Simulation summary

The V_Ga–S_N center in wurtzite gallium nitride (charge -1, spin 1/2, about C1 symmetry, nucleus: Ga with 4 N at 1.93 to 1.96 Å, 1.93 Å from the atom with the most spin) was studied in r²SCAN on HSE06 geometries, where its e²qQ/h for ⁶⁹Ga equals 13.9 MHz and its atomic spin population (Voronoi partitioning) equals -0.006 electrons.